Computed values

crystal	symmetry	system	functional	remark	result
the gas-phase dissociative electron attachment e⁻ + C3F8 → i-C3F7 + F⁻	-	parent molecule: octafluoropropane	B2GP-PLYP-D3(BJ)//ωB97X-D3(BJ)	not checked against measurements	thermochemical threshold Eth(0 K) 1.53 eV
β-N4Si3	-	Se_N center, N site type: 3 × Si at mean 1.73 Å, spin polarization 0 μB at q = +1 and 1 μB at q = 0, metastable minimum used for q = +1	HISS	one charge is never the lowest (negative U); this method missed its lab check	transition level ε(+/0) measured from the VBM 4.54 eV; donor ionization energy (+/0) 2.08 eV
EI fragmentation ReO(OH) + e⁻ → [OH]⁺ + ReO + 2e⁻ (gas phase)	-	-	r2SCAN-D4//ωB97X-D3(BJ)	not checked against measurements; a ground state's spin is unsure; lacks the spin-orbit correction	thermochemical threshold Eth(0 K) 18.17 eV
a free-standing (100) film of 8 cation layers cut from tetragonal (P42/nmc) HfO2	-	indexed on a 3.6 × 3.6 × 5.2 Å cell, with 5 H2O taken up on each face per 37 Å² cell	LDA on r2SCAN+rVV10 geometries	the same calculation in r2SCAN+rVV10 missed its lab check; it may have no barrier to the lower form; rough, as the bare film leaves this phase; only metastable	average adsorption energy E_ads per H2O molecule, referenced to the clean slab (negative if favourable) -1.335 eV
C54-Si2Ti	-	Sb_Si center	DFT-r2SCAN	not checked against measurements	algebraically smallest eigenvalue of Pij, the elastic dipole tensor (positive if the crystal expands) 8.6 eV; intermediate eigenvalue of the elastic dipole tensor (positive for lattice expansion) 9.1 eV; largest eigenvalue of the defect force-dipole tensor (positive when the defect expands the lattice) 9.9 eV
adsorbed AlHCl2 on Ni(111)	-	-	detailed balance with unit sticking on rev-vdW-DF2	this method missed its lab check on binding energies; some starts fell apart, so it may be short-lived	log10 of the rate constant for desorption in s⁻¹ at 200 °C -1.3; log10 of the rate constant for desorption in s⁻¹ at 300 °C 1.7; log10 of the rate constant for desorption in s⁻¹ at 400 °C 3.8
aqueous cleavage of the Si-C bond of SiF-CH2 at a corner of the cage Si4(CH2)6, whose other corners bear H (a cluster model of SiC) by F⁻	-	3 additional explicit water molecules, 1 M etchant, associative mechanism	ωB97M-V/C-PCM//B3LYP-D4	this method missed its lab check	Gibbs free energy barrier at 25 °C (largest rise from the reactants or any preceding minimum) 159.1 kJ mol⁻¹; log10 k (Eyring, per bond, k in s⁻¹, 25 °C, 1 M etchant) -15.1
interstitial O in amorphous InGaZnO4 of low density (5.24 g/cm³)	-	at a site where it rests at charge 0 as a peroxide ion, with O bonded to Ga at 1.87 Å, Zn at 2.11 Å, and O bonded to Ga at 1.91 Å, In at 2.54 Å, Fermi level at the conduction band minimum, against ½O2	DFT-r2SCAN	a learned potential made the glass; not checked against measurements, and a related check on crystals missed; one site in one model	formation energy in charge state 0 0.89 eV; formation energy in charge state -2 -0.80 eV
the gas-phase reaction Ir(allyl)(CO)2 + NH3 → Ir(NH2)(CO)2 + propene	-	-	transition-state theory on ωB97M(2)//PBE0-D3(BJ)	not checked against measurements; the saddle lies below the separated products; the barrier from the reactants' complex may be much higher	decadic logarithm of the rate per molecule (s⁻¹) at T = 200 °C with 100 Pa of the co-reactant -5.1; decadic logarithm of the rate per molecule (s⁻¹) at T = 300 °C with 100 Pa of the co-reactant -3.8; decadic logarithm of the rate per molecule (s⁻¹) at T = 400 °C with 100 Pa of the co-reactant -2.8
Σ13(431)[-111] symmetric tilt GB in fcc Ir	-	-	DFT-PBEsol	not checked against measurements	separation energy 4.68 J/m^2
amorphous In-Ga-Zn oxide (In:Ga:Zn = 2:2:1)	-	In atom (neighbours O at 2.13, 2.14, 2.16, 2.22 and 2.25 Å; H at 1.87 Å; nearest metal Ga at 3.07 Å; 1.87 Å from the defect) at interstitial H (charge -1; as H on metal; nearest metals In at 1.9 Å, In at 2.0 Å, In at 2.8 Å, In at 3.1 Å and In at 3.4 Å)	DFT-r2SCAN	such values missed their lab check, which had only other elements; a learned potential made the glass; usually not the lowest form at this charge; the sign means little, as η is near 1	indium-115 quadrupolar coupling C_Q 120 MHz; electric-field-gradient (EFG) asymmetry η 0.95
clean (111) surface of rhodium	-	Cl atom (in Cl2Si; bonded to Si, and to Rh of the surface; one of 2 alike) of reacted Si2Cl6 (split into 2 × Cl2Si (on Rh) and 2 × Cl (on Rh)), at a coverage of 1.01/nm²	r2SCAN ΔSCF on r2SCAN+rVV10 geometries	not checked against measurements; other products may be lower	BE(Cl 2p3/2) + Φ(adsorbate-free surface) − BE(Cl 2p3/2, Cl bonded to Si in Si2Cl6 gas) -2.52 eV; initial-state part of BE(Cl 2p3/2) + Φ(adsorbate-free surface) − BE(2p3/2 of Si-bonded Cl in Si2Cl6 gas) 0.21 eV; final-state effect on the Cl 2p3/2 core-electron binding energy shift from Cl bonded to Si in gaseous Si2Cl6, with energy scales aligned by adding the adsorbate-free surface's work function -2.73 eV
anatase-phase TiO2 in which 4 Al and 4 Ta replace Ti atoms in a cell of 8 formula units	-	lowest-energy configuration found, relaxed to zero stress, space group P2/c	DFT-PBEsol	not checked against measurements	lowest zone-centre optical mode frequency (24-atom cell, LO–TO splitting neglected) 64 cm⁻¹; max. optical phonon freq. at Γ (24-atom cell, no NAC) 896 cm⁻¹
gas-phase dissociation HfCp(NH2) → Hf(NH2) + Cp	-	-	B2GP-PLYP-D3(BJ)//ωB97X-D3(BJ)	not checked against measurements	BDE at 0 K 4.42 eV
amorphous oxide with a metal composition of In:Ga:Zn = 2:1:1	-	Ga atom (bonded to 4 O at 1.79 to 1.88 Å), undefected host, quenched structure no. 5	LAK on r2SCAN geometries	such values missed their lab check; a learned potential made the glass	⁷¹Ga quadrupole coupling C_Q (eQV_zz/h) -14.6 MHz
gaseous SeCl(NH2)⁺	-	doublet, cation of: amidochloroselenium	ωB97X-D3(BJ)	-	vibrational zero-point energy 0.724 eV; lowest harmonic frequency 174 cm⁻¹; harmonic wavenumber of the highest-frequency mode 3659 cm⁻¹
amorphous indium zinc oxide with an atomic In:Zn ratio of 1:3	-	O atom (bonded to 1 In and 3 Zn; 2.94 Å from the defect) at an O vacancy holding one H (charge -1; as H on metal; the missing O was bonded to 3 In and 1 Zn; nearest metals In at 1.7 Å, Zn at 2.0 Å, Zn at 2.2 Å, Zn at 2.7 Å and Zn at 3.0 Å)	DFT-r2SCAN	such values missed their lab check; a learned potential made the glass; it may ionize in a larger cell; metals trap two of the electrons, and in HSE06 such forms are almost never as stable as charge +1	C_Q(¹⁷O) 4.09 MHz; electric-field-gradient (EFG) asymmetry η 0.87
gaseous RuBr2	-	name: ruthenium dibromide	ωB97M-V//ωB97X-D3(BJ)	-	Ru 4d character of the orbital vacated on vertical ionization 100 %; root-mean-square radius of the orbital emptied on vertical ionisation 1.0 Å
3C-CSi	-	O_C–Va_Si pair, 3C polytype, charge +1, spin 3/2, about C3v symmetry, nucleus: Si with 4 C at 1.84 to 1.89 Å, 1.84 Å from the atom with the most spin, mean of 6 alike	r2SCAN on HSE06 geometries	a state with opposed spins is lower; not HSE06's ground state	integrated spin magnetization in the atom's Voronoi volume 0.007 electrons
SiO2 (amorphous, dried, strained exposed Si, 1.4 free OH/nm²)	-	(dimethylamino)trimethylsilane adsorbed, in-plane cell area 1.45 nm², pressure of the gas 10 Pa	transition-state theory on HSE06-D3(BJ)//r2SCAN+rVV10	not checked against measurements; one patch of a glass that a learned potential made; the slab has a lower form	log10 of the equilibrium fractional coverage of the molecular (non-dissociated) precursor state at 250 °C, ignoring its reactions -0.1
InNTi2	P6_3/mmc	-	r2SCAN + Boltzmann transport with electron-phonon scattering	this method missed its lab check	a-axis phonon-limited resistivity at 295 K 32.9 μΩ-cm; c-axis phonon-limited resistivity at 295 K 36.1 μΩ-cm; phonon-limited ρ (295 K, from direction-averaged σ) 33.9 μΩ-cm; λ_mfp at 295 K, from ρλ/ρe-ph 4.99 nm
dissociative electron capture by gaseous InH2I to give InH2 + I⁻	-	-	PBE0-D3(BJ)//ωB97X-D3(BJ)	not checked against measurements	thermochemical threshold Eth(0 K) 0.09 eV
amorphous indium gallium oxide with an atomic In:Ga ratio of 1:2	-	In atom (bonded to 5 O; to 6 O without the defect; 3.72 Å from the defect) at an O vacancy (charge +2; the missing O was bonded to 4 In; nearest metals In at 2.0 Å, In at 2.2 Å, In at 2.5 Å, Ga at 3.2 Å and In at 3.5 Å)	DFT-r2SCAN	not checked against measurements; a learned potential made the glass; includes a lasting rearrangement of the glass; without the cell's charged background, about 0.2 eV higher per unit of positive charge; with the core hole its sign may differ	initial-state contribution to the In 1s binding energy shift from the average over In atoms in the defect-free film 0.26 eV; initial-state contribution to the In 1s binding energy shift, referenced to the same atom with no defect present -0.04 eV
an O vacancy near the interface of SiO2 on Si(110)	-	5.5 Å into the amorphous SiO2 from interface 2, at a site bonded to 2 Si	DFT-HSE06	one site in one model; one charge is only metastable; not converged with the cell's size; this method missed its lab check	total mass-weighted displacement, +2/+1 4.1 amu^½ Å
gas-phase dissociative ionization e⁻ + GeMe3(NEtMe) → GeMe3 + NEtMe⁺ (rearranged) + 2 e⁻	-	-	B2GP-PLYP-D3(BJ)//ωB97X-D3(BJ)	not checked against measurements	thermochemical threshold Eth(0 K) 8.42 eV
Si(100)-(2×1) passivated with one Cl per dimer atom (two per dimer)	-	etch step (*Ge)SiCl3 + Cl(g) → *Ge• + SiCl4(g) (Cl• breaking the last Si-Ge back bond, from the Si side; once the site has reacted with 2 Cl2; Ge in place of three of the site's Si neighbours), cell area 1.18 nm²	r2SCAN+rVV10	this method missed its lab check on barriers; a lower path may exist; includes the strain of a crowded layer; semilocal DFT tends to lower or remove radicals' barriers; without the halogen atom's spin-orbit coupling	ΔETS (relative to the separated reactants) 0.07 eV
fluorite-type CoSi2	Fm-3m	-	r2SCAN + Boltzmann transport with electron-phonon scattering	this method missed its lab check on Hall coefficients for a constant mean free path	normal Hall coefficient at 295 K (low field, negative for n-type conduction) 2.19 ×10⁻¹⁰ m³/C; Hall mobility limited by electron-phonon scattering at T = 295 K 25 cm²/Vs
an interstitial O2 molecule in amorphous In-Ga oxide (In:Ga = 2:1)	-	at a site beside a void where it rests at charge 0 as a triplet O2 molecule, with O bonded to In at 2.46 Å, and O bonded to no metal, Fermi level at the conduction band minimum, against O2 gas	DFT-HSE06	a learned potential made the glass; not checked against measurements, and a related check on crystals missed; without dispersion; one site in one model	formation energy in charge state 0 2.48 eV; formation energy in charge state -1 1.10 eV; formation energy in charge state -2 0.32 eV
amorphous oxide with a metal composition of In:Ga:Zn = 5:1:3	-	metal with the most spin at an O vacancy (charge +1)	LAK on r2SCAN geometries	not checked against measurements; a learned potential made the glass; the isotropic part lacks core polarization; such forms are almost never the stable ones; most sites may ionize in a larger cell	isotropic ⁶⁷Zn hyperfine coupling (mean over 4 sites where that is Zn) 324 MHz; isotropic ⁶⁷Zn hyperfine coupling (lowest of 4 sites where that is Zn) 258 MHz; isotropic ⁶⁷Zn hyperfine coupling (highest of 4 sites where that is Zn) 401 MHz; scatter (1σ) of the isotropic ⁶⁷Zn hyperfine coupling (over 4 sites where that is Zn) 75 MHz
N on O's site in amorphous Ga-Zn oxide (Ga:Zn = 1:2)	-	at an O site originally bonded to Zn at 1.90 Å, Zn at 1.92 Å, Zn at 1.95 Å, Zn at 2.04 Å	HISS	a learned potential made the glass; not checked against measurements, and a related check on crystals missed; a single hole may be bound too weakly; one site in one model	effective U of the defect 0.51 eV
free-standing Hf0.5Zr0.5O2 slab (parent phase: tetragonal P42/nmc, orientation: (110), cation layers: 6)	-	indexed on a 3.6 × 3.6 × 5.2 Å cell, Hf and Zr in alternate planes, 2×1 cell, bare, held to its symmetry	r2SCAN on r2SCAN+rVV10 geometries	not checked against measurements	E(parent bulk) − E(monoclinic P21/c bulk) 114.1 meV per cation
anatase TiO2	-	(001) film at +3% biaxial strain, space group P41212, the ideal anatase cell's axes a ≤ b	DFT (LDA)	not checked against measurements	a-axis length 3.855 Å; length of lattice vector b 3.855 Å; cell length c 9.081 Å; volume per formula unit 33.73 Å3